Calculated properties

- gas-phase dissociative electron attachment e⁻ + EtC≡CEt → CH3CH2CCCH2 + CH3⁻, parent molecule: 3-hexyne: B2GP-PLYP-D3(BJ)//ωB97X-D3(BJ) (remark: not checked against measurements) thermochemical threshold E_th(0 K) 3.26 eV
- the gas-phase dissociative ionization e⁻ + ZnEtCl → ZnCl⁺ + C2H5 + 2 e⁻: ωB97M-V//ωB97X-D3(BJ) (remark: not checked against measurements) thermochemical threshold E_th(0 K) 11.83 eV